Simulation summary

a shorted capacitor of tetragonal (P4mm) PbTiO3 (001) between Rh-ended RhAl(001) electrodes, 16 cation planes thick, ending in TiO2 below and PbO above, CsCl-type RhAl strained to fit the film, abrupt single-domain model by TASK on r2SCAN+rVV10 geometries (remark: not checked against measurements; the electrode is strained by up to 7.8%; carriers spilled into the film in r2SCAN+rVV10, so barriers and fields reflect a pinned band edge, not the interface) → difference in average electron barrier height of the two interfaces (polarization up minus down) 0.70 eV
wurtzite Al<sub>0.67</sub>Sc<sub>0.33</sub>N doped with 16.7% La on the cation sites, Al<sub>24</sub>Sc<sub>16</sub>La<sub>8</sub>N<sub>48</sub> SQS (one configuration), (0001) film strained biaxially by -1%, homogeneous +P to -P or reverse switching through the layered hexagonal structure by HSE06 on r2SCAN+rVV10 geometries (remark: not checked against measurements) → transition-state energy for polarization switching, relative to the initial polar state 298.1 meV per formula unit